First-principles data

## Zr3Ge3N8 (R3)
SevenNet-l3i5 (machine-learned potential) results
remark: doubtful: it relaxed to a cell whose proportions differ from the given one's by over 8%
c44: 51.55 GPa
Poisson's ratio (Voigt–Reuss–Hill average): 0.295
speed of sound (longitudinal, polycrystalline): 5.938 km s⁻¹
vt (polycrystal): 3.204 km s⁻¹
Debye temperature (elastic): 454.1 K